DFT results

According to rev-vdW-DF2, Al(CH3CH(CH2)CH3)Cl2 adsorbed on Al/Co-terminated CoAl(110) (remark: some starts fell apart, so it may be short-lived) has a d(Al_ads–Co_surf), shortest of 2.35 Å, a shortest Al_ads–Al_surf distance of 3.12 Å, a d(Cl_ads–Co_surf), shortest of 2.37 Å, an Al–C bond length in the adsorbate of 2.00 Å, an internal C-C bond length of the adsorbate of 1.53 Å and a C–H bond length in the adsorbate of 1.16 Å.
According to vdW-DF2, Al(NMe2)3 adsorbed on bare CoSi2(111), ending in a Si-Co-Si trilayer (molecular adsorbate, areal density 0.91 nm⁻²) has a length of the shortest adsorbate-to-surface Al-Co bond of 2.49 Å.
According to vdW-DF2, AlMe3 adsorbed on bare Co(0001) (coverage 1.19 per nm², reacted: split into AlCH3 (on Co) and 2 × CH3 (on Co), 2 Al-C bonds opened) has a length of the shortest adsorbate-to-surface Al-Co bond of 2.44 Å.